## LaRhP in P-6m2
PET-OMAD-S (machine-learned potential) results
remark: without LO-TO splitting
maximum zone-center phonon frequency (no LO-TO splitting): 294 1/cm

## monoclinic HfSn2PtS8 in C2/m, #12
hybrid DFT (HSE06) results
remark: without LO-TO splitting
maximum zone-center phonon frequency (no LO-TO splitting): 344 1/cm

## Cd3InAlS6 in R3m, on the lattice of Zn3InAlS6
PET-OMat-S+D3(BJ) (machine-learned potential) results
remark: without LO-TO splitting
maximum zone-center phonon frequency (no LO-TO splitting): 439 1/cm

## rhombohedral Sb4S3SeTe2 in R3m, #160, shear strain of +3.6% between the [11-20] and [1-100] directions
rVV10 results
remark: without LO-TO splitting
maximum zone-center phonon frequency (no LO-TO splitting): 239 1/cm